Computed values

r2SCAN run on Sc3CuGa3 in C2/m finished: C46 = 1.8 GPa
r2SCAN+U run on YMnF₇ in P2₁/c, #14 finished: C11 = 123 GPa, C12 = 35.7 GPa, C13 = 49.9 GPa, C22 = 80.3 GPa, C23 = 42.2 GPa, C33 = 114 GPa
r2SCAN run on Ag₄In₂Ga₅ in Immm, #71 (remark: elastically unstable) finished: C11 = 124 GPa, C12 = 37.6 GPa, C13 = 54.5 GPa, C22 = 58.1 GPa, C23 = 71.0 GPa, C33 = 88.9 GPa
r2SCAN run on Sc₂GaSi in P2₁/m, #11 finished: C11 = 201 GPa, C12 = 38.8 GPa, C13 = 52.5 GPa, C22 = 191 GPa, C23 = 59.1 GPa, C33 = 160 GPa
r2SCAN run on SrPuO4 in C2/m finished: C46 = 7.3 GPa
r2SCAN run on Ba₆ZrO₈ in Fm3̄m, #225 finished: C11 = 138 GPa, C12 = 51.0 GPa, C44 = 40.3 GPa
r2SCAN run on CaNi₆Zn₆ in Immm, #71 finished: C44 = 37.9 GPa, C55 = 52.1 GPa, C66 = 43.9 GPa
r2SCAN+U run on SrMn(PO₄)₂ in C2/m, #12 finished: C11 = 134 GPa, C12 = 59.6 GPa, C13 = 27.7 GPa, C22 = 260 GPa, C23 = 63.1 GPa, C33 = 135 GPa